DFT results

heavily lead-doped InP (F-43m, 1.2×10²¹ dopant atoms/cm³ on 6.25% of the indium sites), neutral dopants in a periodic supercell, lattice constants fixed at the undoped r2SCAN+rVV10 values, without SOC; r2SCAN (remark: not checked against measurements; its carriers are neither clearly free nor bound); magnetic moment per dopant atom: 0.88 μ_B; Pb local moment: 0.13 μ_B; magnetization on the sites adjacent to Pb: 0.38 μ_B
alpha-Al2O3 (space group R-3c), Ir on Al's site, charge -2, spin 1, about C3 symmetry, nucleus: Al with 6 O at 1.91 to 1.93 Å, 2.7 Å from the atom with the most spin; HSE06 (remark: this charge is never the stable one; the isotropic part lacks core polarization); principal ²⁷Al hyperfine coupling of smallest magnitude: -1.86 MHz; intermediate-magnitude principal component of A(²⁷Al): -3.92 MHz; principal ²⁷Al hyperfine coupling of largest magnitude: -3.92 MHz
cubic Y2O3 (space group Ia-3), Cu on Y's site, charge -2, on the Y site with 6 O at 2.25 to 2.33 Å; r2SCAN; Bader effective charge of an individual Y atom at a distance of 4.4 Å from the defect center: 2.19 e
aqueous species Hg(C2HO4)(H2O)5⁺, octahedral, singlet, ligand bound by 1 carboxyl O, protonated at carboxyl O; ligand, in any protonation state: oxalate; ωB97M-V/SMD//B3LYP-D4 with no outer waters; intrinsic atomic orbital (IAO) charge of the Hg atom: 1.51 e; IAO charge on the oxalate ligand: -0.80 e; IAO group charge averaged over the water ligands: 0.06 e; IAO charge on the most positive H: 0.434 e
W(CH3)4(NH2)2 + NH3 → W(CH3)3(NH2)3 + CH4 protolysis transition state in the gas phase, via the spin-singlet route; ωB97X-D3(BJ); r_W–C (breaking bond): 2.50 Å; order of the breaking tungsten-carbon bond from Mayer analysis: 0.53; r_H–N (breaking bond): 1.34 Å; order of the breaking hydrogen-nitrogen bond from Mayer analysis: 0.37; distance between the W and N atoms of the bond being made: 2.19 Å; Mayer bond order of the forming W-N bond: 0.70
diamond-cubic Ge (space group Fd-3m), Co on Ge's site, neutral, 1 unpaired electron, 1e20 defects/cm³; PBEsol (partly with r²SCAN force constants) + T-matrix and Boltzmann transport (remark: the same calculation in r2SCAN missed its lab check; leaves out scattering by the defect's spin or reorientation; from a small supercell, whose images affect the defect strongly; the host's gap nearly or wholly closes in this functional; sensitive to a small gap between the defect's levels); lattice thermal conductivity at room temperature with defect scattering from the mass difference only: 49.4 W/m·K; lattice thermal conductivity κL at room temperature including only the force-constant perturbation of the defect: 29.4 W/m·K
zinc-blende InP (space group F-43m), Hg on In's site, charge -1; r2SCAN (remark: such values missed their lab check, which had only other elements; one k-point can split like atoms by about 0.3 eV); P 2p ΔBE (initial state, defective minus perfect crystal, 4-atom average at 2.5 Å from the defect center): -0.39 eV; In 3d ΔBE (initial state, defective minus perfect crystal, 11-atom average at 4.2 Å from the defect center): -0.30 eV
zinc-blende BAs, Sr incorporated on the B sublattice, atoms exchanged with reservoirs of the pure elements; rev-vdW-DF2 with HSE06 band edges (remark: not converged with the cell's size; not checked against measurements); formation energy (EF = Eg/2): 5.56 eV; thermodynamically stable charge state at EF = E_VBM + Eg/2: -1 e